The band of the Si-O stretch of OH bonded to Si (mixed with the bend of OH bonded to Si; motion of the slab's own bonds; the 2nd highest in wavenumber of 3 such; one mode per cell) at the reacting site after the step O-HfBr3* + H → O-HfBr2* + HBr (earlier: HfBr4 binds at O-H and loses Br as HBr) on hydroxylated (101) face of α-cristobalite SiO2 with 4.9 OH nm⁻² present as single silanols (supercell cross-section 1.6 nm²) was studied in rev-vdW-DF2 (remark: such values missed their lab check in r2SCAN+rVV10; the product may have lower forms), where its harmonic wavenumber equals 896 cm-1.